Simulation summary

When a two-dimensional crystal of C (isotropic in-plane strain of -1%) is calculated with PBEsol, the strain energy per atom is 8.507 meV atom⁻¹ and the avg. in-plane σ_2D (tension > 0) is -4.484 N/m.

We ran PBEsol on Hf4CN (I-4m2) (-2.25% biaxial strain in the (001) plane, other dimensions held) (remark: doubtful) and found that its strain energy per atom is 26.53 meV atom⁻¹.